We ran r²SCAN+rVV10 on CuGa$_{3}$As$_{2}$Te$_{2}$ (P-4m2, #115) and found that its mean atomic volume is 24.6 Å³/atom.